Calculated properties

Q: What does r²SCAN give for chalcopyrite zinc tin arsenide ((001) in-plane biaxial strain of +1.5%, no out-of-plane cell relaxation)?
A: The energy relative to the unstrained structure is 4.647 meV/atom and the mean in-plane stress σ∥ (positive = tensile) is 1.968 GPa.

Task: estimate the r²SCAN result for In5BAs6 (Pm, monoclinic) (+2% equibiaxial strain in (001)).
Answer: energy relative to the unstrained structure 7.628 meV/atom and mean in-plane stress σ∥ (positive = tensile) 2.342 GPa

Q: What does PBEsol give for L10 CoPt (P4/mmm) (-0.75% biaxial strain in the (001) plane) (remark: doubtful)?
A: The energy relative to the unstrained structure is 1.626 meV/atom.

Q: What does PET-MAD-S 1.6+D3(BJ) (machine-learned potential) give for C10H7N3 (P-1, triclinic) (+1.2% equibiaxial strain in (010))?
A: The energy relative to the unstrained structure is 0.145 meV/atom and the mean in-plane stress σ∥ (positive = tensile) is 0.220 GPa.

Task: estimate the PET-OMat-S (machine-learned potential) result for germanium disulfide (GeS2) (I-42d, tetragonal) ([001] axis strained uniaxially by -1.5%).
Answer: energy relative to the unstrained structure 0.233 meV/atom and uniaxial stress σ (positive in tension) -0.201 GPa

Task: estimate the PBEsol result for ordered Ga0.5Al0.5P0.5As0.5 (Pmm2, orthorhombic) (+2.25% equibiaxial strain in (100)).
Answer: energy relative to the unstrained structure 10.51 meV/atom and mean in-plane stress σ∥ (positive = tensile) 3.568 GPa

Task: estimate the EAM (force field) result for HfGa2-type Al2Ti (-0.8% equibiaxial strain in (100)).
Answer: energy relative to the unstrained structure 1.220 meV/atom and mean in-plane stress σ∥ (positive = tensile) -1.508 GPa

Q: What does PET-MAD-S 1.6 (machine-learned potential) give for inverse spinel magnesium orthotitanate (Imma, orthorhombic) (+1.5% equibiaxial strain in (001))?
A: The energy relative to the unstrained structure is 3.175 meV/atom and the mean in-plane stress σ∥ (positive = tensile) is 3.131 GPa.

Q: What does PBEsol give for BaSr3Pt4Te4 (C2/m) (+0.5% uniaxial strain along [010])?
A: The energy relative to the unstrained structure is 0.152 meV/atom and the uniaxial stress σ (positive in tension) is 0.395 GPa.

Q: What does SevenNet-l3i5 (machine-learned potential) give for Ag3Au4Pd (I4/mmm, tetragonal) (-1.2% equibiaxial strain in (001))?
A: The energy relative to the unstrained structure is 1.485 meV/atom and the mean in-plane stress σ∥ (positive = tensile) is -1.159 GPa.

Task: estimate the r²SCAN result for chalcopyrite AgGaS2 (I-42d) (+1.6% biaxial strain in the (110) plane, other dimensions held) (remark: doubtful: two programs disagree under PBEsol).
Answer: energy relative to the unstrained structure 4.825 meV/atom

Q: What does rVV10 give for ordered In0.5Ga0.5S0.5Se0.5 (R3m, rhombohedral) (+0.8% equibiaxial strain in (0001))?
A: The energy relative to the unstrained structure is 0.896 meV/atom and the mean in-plane stress σ∥ (positive = tensile) is 0.674 GPa.